Formula; Symmetry; Case; Method; Remark; Result
Al2GaInP4; R3m; (10-10) in-plane biaxial strain of -0.75%; MACE-MPA-0 (machine-learned potential); -; volume per atom 22.0 Å³ per atom
Be3Cd3SSe5; P3m1; -; hybrid DFT (HSE06); -; calculated bandgap 2.11 eV
AlCs2GaS4; C2; (001) in-plane biaxial strain of +1.2%; DFT (r2SCAN); -; "lattice constant a 7.610 Å; cell length b 12.52 Å; c lattice constant 5.830 Å; density 3.185 g/cm³; mean NN distance 2.623 Å; shortest Al–neighbor distance in the first coordination shell 2.258 Å"
IrNbO8Ru2; Imm2; -; DFT (r2SCAN); doubtful; shortest Ir–neighbor distance in the first coordination shell 1.974 Å
Cd2Te3Zn; P3m1; (0001) in-plane biaxial strain of -3.6%; PET-OMat-S (machine-learned potential); -; volume per atom 32.4 Å³ per atom
Al3PAs2; Cmc21; +3% uniaxial strain along [010]; DFT (PBEsol); -; calculated bandgap 1.43 eV
B2 CuZr; -; (001) in-plane biaxial strain of -0.75%; DFT (LDA); -; "density of states within about 0.2 eV of the Fermi energy 1.279 states/eV per atom; Fermi velocity averaged over the Fermi surface 3.234 10⁵ m/s; elastic strain energy -0.088 meV atom⁻¹; mean in-plane stress (negative in compression) -0.172 GPa"
GaInSe3; -; free-standing 2D crystal; PET-OMat-S (machine-learned potential); -; mean 2D Young's modulus 65.68 N/m
ordered Mg0.5Zn0.5O; R3m; (0001) in-plane biaxial strain of +1.5%; WC; without LO-TO splitting; highest optical phonon frequency at Γ 537 cm⁻¹
HfWO5; I4mm; -; PW91; doubtful: it includes the strain energy of another functional's geometry; ΔEf -2.71 eV atom⁻¹
PtSi4TiZr2; Pm; (001) in-plane biaxial strain of +1%; PET-MAD-S 1.6 (machine-learned potential); -; volume per atom 16.9 Å³ per atom
silver antimony sulfide (AgSbS2); R3m; -; DFT (r2SCAN); without LO-TO splitting; highest optical phonon frequency at Γ 318 cm⁻¹